## aqueous [Cr(C2H3O2)(H2O)5]²⁺, octahedral, quartet, ligand bound by 1 carboxyl O; ligand, in any protonation state: acetate
ωB97M-V/SMD//B3LYP-D4 with no outer waters results
HOMO energy: -10.814 eV
energy of the lowest unoccupied molecular orbital (which may be diffuse): -0.162 eV
continuum solvation energy: -943.2 kJ/mol
electric dipole moment with respect to the center of mass: 12.93 D

## aqueous [Au(C2H3N3)(OH)], linear, singlet, ligand bound by 1 ring N, protonated at ring N; ligand, in any protonation state: 1,2,4-triazole
ωB97M-V/SMD//B3LYP-D4 with no outer waters results
HOMO energy: -9.507 eV
energy of the lowest unoccupied molecular orbital (which may be diffuse): 1.092 eV
continuum solvation energy: -118.9 kJ/mol
dipole moment: 16.19 D

## aqueous [Zn(C$_{2}$H$_{4}$NO$_{2}$)(H$_{2}$O)$_{4}$]⁺ ion, octahedral, singlet, ligand bound by 1 O on N and 1 carbonyl O, protonated at amide N; ligand, in any protonation state: acetohydroxamate
ωB97M-V/SMD//B3LYP-D4 with no outer waters results
HOMO energy: -8.614 eV
energy of the lowest unoccupied molecular orbital (which may be diffuse): 0.472 eV
continuum solvation energy: -299.8 kJ/mol
electric dipole moment with respect to the center of mass: 3.21 D

## aqueous C6H6N3⁺, singlet, protonated at ring N ×2; ligand, in any protonation state: benzotriazole
ωB97M-V/SMD//B3LYP-D4 with no outer waters results
HOMO energy: -9.741 eV
energy of the lowest unoccupied molecular orbital (which may be diffuse): -0.346 eV
continuum solvation energy: -253.1 kJ/mol
electric dipole moment with respect to the center of mass: 2.50 D

## aqueous [Al(C2H4NO2)(H2O)4]²⁺, octahedral, singlet, ligand bound by 1 O on N and 1 carbonyl O, protonated at amide N; ligand, in any protonation state: acetohydroxamate
ωB97M-V/SMD//B3LYP-D4 with no outer waters results
HOMO energy: -9.531 eV
energy of the lowest unoccupied molecular orbital (which may be diffuse): 0.324 eV
continuum solvation energy: -907.3 kJ/mol
electric dipole moment with respect to the center of mass: 10.56 D

## [B(HPO$_{4}$)(OH)$_{2}$]⁻(aq), trigonal planar, singlet, ligand bound by 1 phosphoryl O, protonated at phosphoryl O; ligand, in any protonation state: phosphate
ωB97M-V/SMD//B3LYP-D4 with no outer waters results
HOMO energy: -10.405 eV
energy of the lowest unoccupied molecular orbital (which may be diffuse): 0.678 eV
continuum solvation energy: -283.6 kJ/mol
electric dipole moment with respect to the center of mass: 6.91 D

## [Co(C$_{3}$H$_{2}$O$_{4}$)$_{2}$(H$_{2}$O)$_{2}$]2− in water, octahedral, quartet, ligand bound by 4 carboxyl O; ligand, in any protonation state: malonate
ωB97M-V/SMD//B3LYP-D4 with no outer waters results
HOMO energy: -9.074 eV
energy of the lowest unoccupied molecular orbital (which may be diffuse): 0.759 eV
continuum solvation energy: -844.6 kJ/mol
electric dipole moment with respect to the center of mass: 14.96 D

## aqueous [Sn(C2H8N2)(H2O)2]²⁺, distorted seesaw, singlet, ligand bound by 2 amine N; ligand, in any protonation state: ethylenediamine
ωB97M-V/SMD//B3LYP-D4 with no outer waters results
HOMO energy: -9.846 eV
energy of the lowest unoccupied molecular orbital (which may be diffuse): 0.435 eV
continuum solvation energy: -870.3 kJ/mol
electric dipole moment with respect to the center of mass: 3.88 D

## C$_{5}$H$_{11}$NO$_{2}$S in an aqueous medium, singlet, protonated at amine N; ligand, in any protonation state: L-methioninate
ωB97M-V/SMD//B3LYP-D4 with no outer waters results
HOMO energy: -8.841 eV
energy of the lowest unoccupied molecular orbital (which may be diffuse): 0.882 eV
continuum solvation energy: -171.1 kJ/mol
dipole moment: 16.19 D

## aqueous [Fe(H2PO2)(H2O)5]²⁺, octahedral, sextet, ligand bound by 1 O; ligand, in any protonation state: hypophosphite
ωB97M-V/SMD//B3LYP-D4 with no outer waters results
HOMO energy: -10.982 eV
energy of the lowest unoccupied molecular orbital (which may be diffuse): -2.105 eV
continuum solvation energy: -967.7 kJ/mol
electric dipole moment with respect to the center of mass: 16.16 D

## Co(C$_{3}$H$_{4}$N$_{2}$)(OH)(H$_{2}$O)$_{4}$²⁺ (aq), octahedral, singlet, ligand bound by 1 ring N, protonated at ring N; ligand, in any protonation state: pyrazole
ωB97M-V/SMD//B3LYP-D4 with no outer waters results
HOMO energy: -10.060 eV
energy of the lowest unoccupied molecular orbital (which may be diffuse): -0.581 eV
continuum solvation energy: -875.1 kJ/mol
electric dipole moment with respect to the center of mass: 7.04 D

## [Si(C$_{3}$H$_{5}$O$_{3}$)(OH)$_{3}$] (solvent: water), tetrahedral, singlet, ligand bound by 1 alcohol O, protonated at carboxyl O; ligand, in any protonation state: L-lactate
ωB97M-V/SMD//B3LYP-D4 with no outer waters results
HOMO energy: -10.684 eV
energy of the lowest unoccupied molecular orbital (which may be diffuse): 0.687 eV
continuum solvation energy: -66.3 kJ/mol
dipole moment: 3.62 D

## [HfF$_{2}$(OH)$_{2}$(H$_{2}$O)$_{2}$] (solvent: water), distorted octahedral structure, 2S + 1 = 1
ωB97M-V/SMD//B3LYP-D4 with no outer waters results
HOMO energy: -11.146 eV
energy of the lowest unoccupied molecular orbital (which may be diffuse): 0.607 eV
continuum solvation energy: -159.9 kJ/mol
dipole moment: 12.24 D

## aqueous [CuF(H2O)5]⁺, octahedral, doublet
ωB97M-V/SMD//B3LYP-D4 with no outer waters results
HOMO energy: -10.780 eV
energy of the lowest unoccupied molecular orbital (which may be diffuse): -0.503 eV
continuum solvation energy: -352.8 kJ/mol
electric dipole moment with respect to the center of mass: 8.16 D

## H$_{2}$PO$_{2}$⁻ in aqueous solution, singlet; ligand, in any protonation state: hypophosphite
ωB97M-V/SMD//B3LYP-D4 with no outer waters results
HOMO energy: -9.719 eV
energy of the lowest unoccupied molecular orbital (which may be diffuse): 1.410 eV
continuum solvation energy: -283.7 kJ/mol
electric dipole moment with respect to the center of mass: 4.06 D

## aqueous [Ru(C2H7NO)2(H2O)2]³⁺, octahedral, doublet, ligand bound by 2 alcohol OH and 2 amine N, protonated at coordinated alcohol O ×2; ligand, in any protonation state: ethanolamine
ωB97M-V/SMD//B3LYP-D4 with no outer waters results
HOMO energy: -10.414 eV
energy of the lowest unoccupied molecular orbital (which may be diffuse): -1.587 eV
continuum solvation energy: -1758.6 kJ/mol
electric dipole moment with respect to the center of mass: 3.87 D

## [Mg(HPO$_{4}$)(H$_{2}$O)$_{5}$] (solvent: water), octahedral, singlet, ligand bound by 1 phosphoryl O, protonated at phosphoryl O; ligand, in any protonation state: phosphate
ωB97M-V/SMD//B3LYP-D4 with no outer waters results
HOMO energy: -9.587 eV
energy of the lowest unoccupied molecular orbital (which may be diffuse): 0.489 eV
continuum solvation energy: -345.0 kJ/mol
dipole moment: 26.39 D

## aqueous [Co(C$_{3}$H$_{4}$N$_{2}$)(OH)(H$_{2}$O)$_{4}$]⁺ ion, octahedral, quartet, ligand bound by 1 ring N, protonated at ring N; ligand, in any protonation state: imidazole
ωB97M-V/SMD//B3LYP-D4 with no outer waters results
HOMO energy: -9.255 eV
energy of the lowest unoccupied molecular orbital (which may be diffuse): 0.551 eV
continuum solvation energy: -321.9 kJ/mol
electric dipole moment with respect to the center of mass: 8.82 D

## aqueous [Ga(C$_{3}$H$_{5}$NO$_{2}$S)(H$_{2}$O)$_{3}$]⁺ ion, octahedral, singlet, ligand bound by 1 amine N, 1 carboxyl O and 1 thiol S; ligand, in any protonation state: L-cysteinate
ωB97M-V/SMD//B3LYP-D4 with no outer waters results
HOMO energy: -8.669 eV
energy of the lowest unoccupied molecular orbital (which may be diffuse): 0.353 eV
continuum solvation energy: -434.9 kJ/mol
electric dipole moment with respect to the center of mass: 19.83 D

## [Ti(C$_{6}$H$_{5}$O$_{7}$)(OH)(H$_{2}$O)$_{2}$] (solvent: water), distorted octahedral, singlet, ligand bound by 1 alcohol O and 2 carboxyl O, protonated at carboxyl O; ligand, in any protonation state: citrate
ωB97M-V/SMD//B3LYP-D4 with no outer waters results
HOMO energy: -10.053 eV
energy of the lowest unoccupied molecular orbital (which may be diffuse): -0.116 eV
continuum solvation energy: -193.7 kJ/mol
dipole moment: 15.33 D

## aqueous [YCl(H2O)7]²⁺, dodecahedral, singlet
ωB97M-V/SMD//B3LYP-D4 with no outer waters results
HOMO energy: -10.303 eV
energy of the lowest unoccupied molecular orbital (which may be diffuse): 0.295 eV
continuum solvation energy: -944.8 kJ/mol
electric dipole moment with respect to the center of mass: 11.72 D

## aqueous [Fe(CH$_{3}$N$_{5}$)$_{2}$(OH)$_{2}$(H$_{2}$O)$_{2}$]⁺ ion, distorted octahedral, sextet, ligand bound by 2 ring N, protonated at ring N ×2; ligand, in any protonation state: 5-aminotetrazolate
ωB97M-V/SMD//B3LYP-D4 with no outer waters results
HOMO energy: -9.485 eV
energy of the lowest unoccupied molecular orbital (which may be diffuse): -0.742 eV
continuum solvation energy: -323.5 kJ/mol
electric dipole moment with respect to the center of mass: 15.97 D

## [Zn(C$_{3}$H$_{2}$O$_{4}$)$_{2}$(H$_{2}$O)]2− in water, trigonal bipyramidal, singlet, ligand bound by 4 carboxyl O; ligand, in any protonation state: malonate
ωB97M-V/SMD//B3LYP-D4 with no outer waters results
HOMO energy: -9.618 eV
energy of the lowest unoccupied molecular orbital (which may be diffuse): 0.723 eV
continuum solvation energy: -768.8 kJ/mol
electric dipole moment with respect to the center of mass: 6.63 D

## aqueous [TeCl4(H2O)2], octahedral, singlet
ωB97M-V/SMD//B3LYP-D4 with no outer waters results
HOMO energy: -9.641 eV
energy of the lowest unoccupied molecular orbital (which may be diffuse): -0.824 eV
continuum solvation energy: -95.8 kJ/mol
dipole moment: 8.60 D